DFT results

OsRu8As6 (space group R-3); DFT-HSE06 (remark: doubtful: it includes the strain energy of another functional's geometry); energy of mixing from Ru3As2 and Os3As2 in the P-3m1 structure: 0.058 meV/atom